First-principles data

Crystal & Space group & System & Functional & Remark & Result \\
\hline
Ba$_{3}$Pd$_{2}$Zn$_{4}$ & C2/m, #12 & nickel substitutional on zinc (next to 1 Pd and 2 Zn), 1/12 substitution & r²SCAN+rVV10 & doubtful: it includes the strain energy of another functional's geometry & energy of substitution 0.49 eV \\
HfZr4CN4 & Imm2 & - & DFT (PBEsol) & - & frequency of the lowest Γ-point optical mode (negative values denote imaginary frequencies) 115.2 cm-1 \\
SiTi$_{2}$Zn$_{5}$(100) surface & Pbam, #55 & 10.9 Å thick layer & rev-vdW-DF2 & - & electron work function 3.56 eV \\
Ag2PtF6 & R-3 & Zn substituting for Ag, 1 in 8 & r2SCAN meta-GGA & - & unit-cell parameter a 5.927 Å; unit cell dimension c 12.49 Å; average distance from the dopant site to its 6 nearest neighbors 2.070 Å; relative variation of the volume per atom 0.049 % \\